DFT results

Sr₂ZrRuO₆ (No. 87), uniaxially strained by +2.4% along [001], zero transverse strain / MACE-MPA-0 (machine-learned potential) / strain energy E_s 6.757 meV/atom / σ_uniaxial (tensile > 0) 6.476 GPa
zinc sulfide (No. 186), -0.75% strain applied along the [0001] axis / DFT-PBEsol / strain energy E_s 0.490 meV/atom / σ_uniaxial (tensile > 0) -0.869 GPa
AgBiPCl, two-dimensional crystal, biaxial strain ε_∥ = -1% / DFT (r2SCAN) / strain energy E_s 1.425 meV/atom / average in-plane stress (tensile positive) -0.583 N/m
ZrSnSSe3 (P3m1), -1% biaxial strain in the (0001) plane / PBE+D3(BJ) / strain energy E_s 2.178 meV/atom / ⟨σ_∥⟩ (tension positive) -1.419 GPa
MoRu₄ (No. 187), +2% (0001) biaxial strain, out-of-plane dimension fixed / PET-OMat-S (machine-learned potential) / strain energy E_s 21.22 meV/atom / ⟨σ_∥⟩ (tension positive) 11.59 GPa
CdHg₂Te₃ (No. 44), biaxially strained by +2.4% in the (001) plane / DFT-PBEsol / strain energy E_s 4.389 meV/atom / ⟨σ_∥⟩ (tension positive) 0.874 GPa
VW₂N₃ (No. 38), applied [010]–[100] shear of +4.5% / PET-MAD-S 1.6 (machine-learned potential) / strain energy E_s 8.558 meV/atom / σ_shear 6.257 GPa
ordered Cd₀.₂Zn₀.₈Se (No. 119), -3% strain applied along the [001] axis / DFT-PBE / strain energy E_s 2.895 meV/atom / σ_uniaxial (tensile > 0) -1.182 GPa
Fe₃PtNi₄ (No. 166), biaxially strained by +1.5% in the (0001) plane / MACE-MPA-0 (machine-learned potential) / strain energy E_s 5.728 meV/atom / ⟨σ_∥⟩ (tension positive) 4.884 GPa
D019 Ti₃Ga (No. 194), biaxially strained by +1.5% in the (0001) plane / DFT-PBEsol / strain energy E_s 5.365 meV/atom / ⟨σ_∥⟩ (tension positive) 3.427 GPa
ruthenium, biaxially strained by +1.5% in the (0001) plane / PET-MAD-S 1.6 (machine-learned potential) / strain energy E_s 10.04 meV/atom / ⟨σ_∥⟩ (tension positive) 7.741 GPa
GeSiO4 (Cmmm), +1.6% biaxial strain in the (001) plane, other dimensions held / SevenNet-l3i5 (machine-learned potential) / strain energy E_s 6.680 meV/atom / ⟨σ_∥⟩ (tension positive) 7.252 GPa
tin monosulfide (No. 62), biaxially strained by -1.6% in the (010) plane / DFT-PBEsol / strain energy E_s 2.599 meV/atom / ⟨σ_∥⟩ (tension positive) -1.098 GPa
Ba2ZrTiO6 (P4/mmm), +3% biaxial strain in the (001) plane / PET-OMAD-S+D3(BJ) (machine-learned potential) / strain energy E_s 24.89 meV/atom / ⟨σ_∥⟩ (tension positive) 9.356 GPa
LiBGeO₄ (No. 82), biaxially strained by -2.4% in the (001) plane / SevenNet-0 (machine-learned potential) / strain energy E_s 4.525 meV/atom / ⟨σ_∥⟩ (tension positive) -2.888 GPa
rock-salt cadmium sulfide (No. 225), biaxially strained by +3% in the (001) plane / DFT (r2SCAN) / strain energy E_s 13.87 meV/atom / ⟨σ_∥⟩ (tension positive) 3.601 GPa